First-principles data

DFT (r2SCAN) gives Al on the Co sublattice at the coincidence-site interface of B20 CoSi(001) and O-terminated α-quartz SiO₂(0001) (solute replacing Co, d = 1.7 Å from the interface plane, solute density 1/1.54 nm⁻², coincidence cell 8:7, twist 0°, ε(SiO₂) = 2.9%, 1.8%) (remark: not checked against measurements; an idealized interface, with no sites tried inside the SiO2; the partner has distorted; r2SCAN probably overstates its magnetism; the host has moments that may be an artifact; the interface was relaxed in a higher electronic state) a segregation energy relative to a substitutional site in bulk CoSi (negative = favorable segregation) of -2.18 eV.